According to DFT-LDA, La₂ScAlO₆ (#123) has a mean electron mass of 0.56 electron masses.

At the DFT (PBE) level, 15R-zinc sulphide ((0001)-plane biaxial strain: -1%) shows a mean electron mass of 0.17 electron masses. In experiments on unstrained ZnS (phase not stated), the electron mass is 0.28 m_e (at Γ).

According to r2SCAN meta-GGA, Ga₄ScAlN₆ (#8) (uniaxial strain ε = -3.6% along [001]) has a mean electron mass of 0.23 electron masses.

According to rev-vdW-DF2, Ag2ZrWS6 (R3) (remark: doubtful: the gap is so narrow that the bands may be inverted) has a mean electron mass of 0.50 electron masses.

At the DFT (PBE) level, Ca2ZrHfO6 (Fm-3m) (on the lattice of Sr2ZrHfO6) shows a mean electron mass of 0.52 electron masses.

According to PW91, Pb₅S₂Se₂Te (#166) (remark: doubtful) has a mean electron mass of 0.13 electron masses.

According to r2SCAN meta-GGA, high tridymite (silicon dioxide) (at 4 GPa) has a mean electron mass of 0.61 electron masses. Experimentally, SiO2 (amorphous) has an electron mass of 0.5 m_e (film, tunnelling effective mass, thermally grown thin oxide, Fowler-Nordheim tunnelling).

At the DFT-LDA level, Cd₂Zn₃S₃Se₂ (#160) ((0001)-plane biaxial strain: +1.6%) shows a mean electron mass of 0.11 electron masses.

According to DFT-LDA, SnGe₃SSe₃ (#6) (+3% axial strain along [001] at fixed cross-section) has a mean electron mass of 0.26 electron masses.

According to DFT (PBEsol), elpasolite Rb₂KInF₆ has a mean electron mass of 0.56 electron masses.

According to GLLB-SC, PbSb2O6-type strontium metaantimonate (#162) has a mean electron mass of 0.50 electron masses.

At the PBE+D3(BJ) level, LaBiAl₂O₆ (#132) shows a mean electron mass of 0.43 electron masses.